a Ge dangling bond (backed by two Si and one Ge) near the interface of SiO2 on relaxed Si0.25Ge0.75(001), 0.9 Å into the Si0.25Ge0.75 from interface 1 by DFT-HSE06 (remark: one site in one model; one charge is only metastable; this method failed its lab check on Si and SiC) -> energy of the +1/0 transition level relative to the valence-band edge of Si₀.₂₅Ge₀.₇₅ -0.44 eV, distance below the Si₀.₂₅Ge₀.₇₅ CBM of the Fermi level at which charge states +1 and 0 have equal formation energy 1.27 eV, +1/0 CTL referenced to the VBM of amorphous SiO₂ 3.92 eV, energy from the +1/0 transition level up to the amorphous SiO₂ CBM 3.55 eV